Computed values

gallium(III) nitride [P6₃mc], wurtzite structure, in tension along [0001], other stresses relaxed / DFT (r2SCAN) / distance between the Ga-N neighbours that the load stretches most (at 0% tensile strain) 1.955 Å / distance between the Ga-N neighbours that the load stretches most (at 1% tensile strain) 1.966 Å / distance between the Ga-N neighbours that the load stretches most (at 2.5% tensile strain) 1.983 Å / distance between the Ga-N neighbours that the load stretches most (at 5% tensile strain) 2.017 Å / distance between the Ga-N neighbours that the load stretches most (at 7.5% tensile strain) 2.060 Å / distance between the Ga-N neighbours that the load stretches most (at 10% tensile strain) 2.115 Å